Calculated properties

Formula & Space group & Theory & Remark & Heat of formation [eV/atom] \\
\hline
CrNbN2 & No. 227 & DFT (PBEsol) & - & -0.82 \\
Y2ScInN4 & P2/m & PET-OMAD-S+D3(BJ) (machine-learned potential) & - & -1.52 \\
copper gallium oxide (CuGaO2) & No. 160 & DFT (PBE) & - & -1.06 \\
Co3Ni5Si8 & No. 6 & SevenNet-l3i5 (machine-learned potential) & - & -0.53 \\
NbCu & No. 166 & DFT (PBE) & - & 0.25 \\
TaSi3C4 & No. 156 & SevenNet-0 (machine-learned potential) & - & -0.21 \\
ScGaSb2 & R-3m & PET-MAD-S 1.6 (machine-learned potential) & - & -0.36 \\
ZrTaCN & No. 160 & LAK & - & -1.18 \\
CaZrO2S & No. 123 & MACE-MPA-0 (machine-learned potential) & - & -2.64 \\
HfPtS2Se2 & No. 10 & r²SCAN+D3(BJ)-ATM & - & -1.04 \\
Ta2CSi & R-3m & DFT (PBEsol) & - & -0.44 \\
HfZrGe2O8 & No. 25 & PBE+D3(BJ) & - & -2.41 \\
Hg2Ga & P-62m & SevenNet-l3i5 (machine-learned potential) & - & 0.07 \\
TlGaP2 & No. 160 & MACE-MPA-0 (machine-learned potential) & - & -0.07 \\
Ru4CoSiP2 & No. 55 & DFT (PBE) & - & -0.36 \\
B2AlAsSb2 & No. 156 & PET-OMat-S (machine-learned potential) & - & 0.16 \\
In2AlSb3 & No. 21 & DFT (PBEsol) & - & -0.08 \\
InAl2P2As & I-4m2 & DFT (r2SCAN) & - & -0.58 \\
YSc2In3N6 & No. 8 & MACE-MPA-0 (machine-learned potential) & - & -0.77 \\
Li8GeO6 & No. 185 & DFT-LDA & - & -2.19 \\
scandium aluminate (ScAlO3) & No. 161 & PW91 & doubtful: it includes the strain energy of another functional's geometry & -3.29 \\
Hg2ClI & No. 107 & DFT (PBEsol) & - & -0.47 \\
Fe5Rh4Ni & No. 83 & SCAN & doubtful: it includes the strain energy of another functional's geometry & -0.19 \\
TiMo & No. 221 & DFT (PBE) & - & -0.05 \\